InSr3O in Pm-3m, #221 by vdW-DF-cx => ν_H 0.255, polycrystalline longitudinal sound velocity 3.988 km/s, polycrystalline shear wave velocity 2.288 km/s, Debye temperature from elastic wave velocities 251.0 K